[HSE06] zircon-type O4SiZr [#141], interstitial Au (Au_i) diffusion, q = +1: migration energy (Em) parallel to [0 0 1] = 0.15 eV
[r2SCAN with HSE06 band edges] K2NiF4-type Ca2O4Si [#139], Si vacancy: free-to-bound emission linewidth at 300 K (electron capture in charge state -3) = 0.61 eV
[HSE06] GeSe0.75S1.25 [Fdd2], random alloy: calculated energy gap including spin-orbit interaction = 2.95 eV
[r2SCAN] AlN, complex formed by Zr replacing Al and C replacing N: (3+/+) transition level above the valence band = -0.62 eV, (+/0) donor level above the valence band = 0.68 eV, (0/-) acceptor level above the valence band = 4.90 eV